{"formula": "GeF2", "sg": "Pnma", "case": "-1.5% uniaxial strain along [010]", "xc": "rev-vdW-DF2", "total energy per atom referenced to zero strain [meV/atom]": 0.769, "stress along the uniaxial loading direction (positive for tension) [GPa]": -0.763}
{"formula": "lithium magnesium chloride (Li6MgCl8)", "sg": "Fm-3m", "case": "-2.25% (110) biaxial strain, out-of-plane dimension fixed", "xc": "PET-OMAD-S (machine-learned potential)", "total energy per atom referenced to zero strain [meV/atom]": 4.198, "half-trace of the in-plane stress tensor (compression negative) [GPa]": -1.832}
{"formula": "Ti3Co3GeSi2", "sg": "P-62m", "case": "+2% uniaxial strain along [1-100]", "xc": "SCAN", "remark": "doubtful", "total energy per atom referenced to zero strain [meV/atom]": 2.715, "stress along the uniaxial loading direction (positive for tension) [GPa]": 4.130}
{"formula": "CuAlCl4 (cuprous aluminum tetrachloride)", "sg": "P2/m", "case": "uniaxial strain ε = -1.2% along [100]", "xc": "PBE+D3(BJ)", "total energy per atom referenced to zero strain [meV/atom]": 0.358, "stress along the uniaxial loading direction (positive for tension) [GPa]": -0.312}
{"formula": "Ag7Cd intermetallic", "sg": "Cmmm", "case": "-1% (010) biaxial strain", "xc": "PET-OMat-S (machine-learned potential)", "total energy per atom referenced to zero strain [meV/atom]": 0.904, "half-trace of the in-plane stress tensor (compression negative) [GPa]": -0.807}
{"formula": "hafnium niobium oxide (HfNbO4)", "sg": "Pmmn", "case": "+0.5% (001) biaxial strain", "xc": "PBE", "total energy per atom referenced to zero strain [meV/atom]": 0.976, "half-trace of the in-plane stress tensor (compression negative) [GPa]": 2.703}
{"formula": "Fe5Co2Ni3 intermetallic", "sg": "P2/m", "case": "+2% uniaxial deformation along [010], cell otherwise fixed", "xc": "PET-OMat-S (machine-learned potential)", "total energy per atom referenced to zero strain [meV/atom]": 3.420, "stress along the uniaxial loading direction (positive for tension) [GPa]": 4.618}
{"formula": "InPO4", "sg": "Pnma", "case": "+2.4% uniaxial strain along [010]", "xc": "PET-OMAD-S (machine-learned potential)", "total energy per atom referenced to zero strain [meV/atom]": 2.799, "stress along the uniaxial loading direction (positive for tension) [GPa]": 2.946}
{"formula": "aluminum indium phosphide (Al3InP4)", "sg": "Amm2", "case": "uniaxial strain ε = +2.25% along [100]", "xc": "PBE", "total energy per atom referenced to zero strain [meV/atom]": 3.737, "stress along the uniaxial loading direction (positive for tension) [GPa]": 2.410}
{"formula": "brucite MgH2O2", "sg": "P-3m1", "case": "+6.75% shear strain between [0001] and [1-100]", "xc": "MACE-MPA-0+D3(BJ) (machine-learned potential)", "total energy per atom referenced to zero strain [meV/atom]": 3.115, "τ [GPa]": 1.619}
{"formula": "Fe6PtNi intermetallic", "sg": "P4/mmm", "case": "uniaxial strain ε = -1% along [100]", "xc": "SevenNet-0 (machine-learned potential)", "total energy per atom referenced to zero strain [meV/atom]": 0.447, "stress along the uniaxial loading direction (positive for tension) [GPa]": -1.018}
{"formula": "cadmium tin sulfide (CdSnS2)", "sg": "R3m", "case": "uniaxial strain ε = +0.75% along [1-100]", "xc": "PET-OMAD-S+D3(BJ) (machine-learned potential)", "total energy per atom referenced to zero strain [meV/atom]": 0.063, "stress along the uniaxial loading direction (positive for tension) [GPa]": 0.170}
{"formula": "α-gallium nitride", "case": "-1% (0001) biaxial strain", "xc": "rSCAN", "total energy per atom referenced to zero strain [meV/atom]": 3.694, "half-trace of the in-plane stress tensor (compression negative) [GPa]": -4.786}
{"formula": "1T-hafnium diselenide", "sg": "P-3m1", "case": "+3% (0001) biaxial strain", "xc": "PET-OMat-S+D3(BJ) (machine-learned potential)", "total energy per atom referenced to zero strain [meV/atom]": 18.41, "half-trace of the in-plane stress tensor (compression negative) [GPa]": 3.833}
{"formula": "rock-salt InN", "sg": "Fm-3m", "case": "+0.75% uniaxial strain along [001]", "xc": "LDA", "total energy per atom referenced to zero strain [meV/atom]": 0.440, "stress along the uniaxial loading direction (positive for tension) [GPa]": 1.629}
{"formula": "V2CN", "sg": "P-3m1", "case": "uniaxial strain ε = -1% along [0001]", "xc": "CHGNet 0.3.0 (machine-learned potential)", "total energy per atom referenced to zero strain [meV/atom]": 1.218, "stress along the uniaxial loading direction (positive for tension) [GPa]": -4.206}
{"formula": "rutile magnesium fluoride", "case": "-2.4% (001) biaxial strain", "xc": "PET-OMAD-S (machine-learned potential)", "total energy per atom referenced to zero strain [meV/atom]": 7.588, "half-trace of the in-plane stress tensor (compression negative) [GPa]": -4.739}
{"formula": "Cu4Zn4AsP3", "sg": "P-43m", "case": "+3% (001) biaxial strain, out-of-plane dimension fixed", "xc": "r2SCAN+rVV10", "remark": "doubtful", "total energy per atom referenced to zero strain [meV/atom]": 17.10}
{"formula": "Fe2Co3Ni3 intermetallic", "sg": "P-4m2", "case": "+0.5% (001) biaxial strain", "xc": "PET-OMat-S (machine-learned potential)", "total energy per atom referenced to zero strain [meV/atom]": 0.313, "half-trace of the in-plane stress tensor (compression negative) [GPa]": 0.907}
{"formula": "SnGeSeTe", "sg": "Pmm2", "case": "+1.5% (001) biaxial strain", "xc": "LDA", "total energy per atom referenced to zero strain [meV/atom]": 4.027, "half-trace of the in-plane stress tensor (compression negative) [GPa]": 1.565}
{"formula": "CuPt-ordered InGaAs2", "case": "+1.6% (0001) biaxial strain", "xc": "PBE", "total energy per atom referenced to zero strain [meV/atom]": 4.564, "half-trace of the in-plane stress tensor (compression negative) [GPa]": 1.725}
{"formula": "Pb2ZrTiO6 (PZT 50/50)", "sg": "P4mm", "case": "uniaxial strain ε = +0.75% along [100]", "xc": "PET-OMAD-S+D3(BJ) (machine-learned potential)", "total energy per atom referenced to zero strain [meV/atom]": 0.365, "stress along the uniaxial loading direction (positive for tension) [GPa]": 1.247}
{"formula": "tungsten zirconium sulfide (W2ZrS6)", "sg": "P3m1", "case": "-0.5% (0001) biaxial strain", "xc": "PBE+D3(BJ)", "total energy per atom referenced to zero strain [meV/atom]": 0.803, "half-trace of the in-plane stress tensor (compression negative) [GPa]": -1.315}
{"formula": "Zr3GeO8", "sg": "I-42m", "case": "+2% uniaxial strain along [110]", "xc": "PET-MAD-S 1.6 (machine-learned potential)", "total energy per atom referenced to zero strain [meV/atom]": 4.098, "stress along the uniaxial loading direction (positive for tension) [GPa]": 5.846}
{"formula": "orthorhombic nickel germanide", "case": "uniaxial strain ε = +0.8% along [100]", "xc": "CHGNet 0.3.0 (machine-learned potential)", "total energy per atom referenced to zero strain [meV/atom]": 0.175, "stress along the uniaxial loading direction (positive for tension) [GPa]": 0.460}
{"formula": "CuAu-ordered Ga2AsP", "case": "+1% (001) biaxial strain", "xc": "rSCAN", "total energy per atom referenced to zero strain [meV/atom]": 1.754, "half-trace of the in-plane stress tensor (compression negative) [GPa]": 1.333}
{"formula": "zirconium niobium titanium oxide (ZrNbTi2O8)", "sg": "C222", "case": "+1.6% (010) biaxial strain", "xc": "MACE-MPA-0 (machine-learned potential)", "total energy per atom referenced to zero strain [meV/atom]": 4.166, "half-trace of the in-plane stress tensor (compression negative) [GPa]": 3.114}
{"formula": "KNa3Ga6 intermetallic", "sg": "I4mm", "case": "+3% (001) biaxial strain, out-of-plane dimension fixed", "xc": "LDA", "remark": "doubtful", "total energy per atom referenced to zero strain [meV/atom]": 12.73}
{"formula": "CSi7", "sg": "R3", "case": "-1.5% uniaxial strain along [11-20]", "xc": "MEAM (force field)", "total energy per atom referenced to zero strain [meV/atom]": -17.86, "stress along the uniaxial loading direction (positive for tension) [GPa]": -2.349}
{"formula": "calcite-type gallium borate", "case": "+1.2% (0001) biaxial strain", "xc": "PET-MAD-S 1.6 (machine-learned potential)", "total energy per atom referenced to zero strain [meV/atom]": 3.876, "half-trace of the in-plane stress tensor (compression negative) [GPa]": 5.923}
{"formula": "GeSiO4", "sg": "P-421m", "case": "+2% (001) biaxial strain, out-of-plane dimension fixed", "xc": "rigid-ion Morse (force field)", "total energy per atom referenced to zero strain [meV/atom]": 12.17, "half-trace of the in-plane stress tensor (compression negative) [GPa]": 10.25}
{"formula": "Sn3Ge3Si2", "sg": "Pmm2", "case": "uniaxial strain ε = +1% along [010]", "xc": "GFN1-xTB (tight binding)", "total energy per atom referenced to zero strain [meV/atom]": 0.569, "stress along the uniaxial loading direction (positive for tension) [GPa]": 0.687}